DFT results

| Formula | Functional | Remark | Bond dissociation energy at 0 K [eV] |
|---|---|---|---|
| the gas-phase dissociation GeMeI2 → GeMeI + I | ωB97M-V//ωB97X-D3(BJ) | not checked against measurements | 1.35 |
| the gas-phase dissociation ZrCpMe3 → ZrMe3 + Cp | r2SCAN-D4//ωB97X-D3(BJ) | not checked against measurements | 4.20 |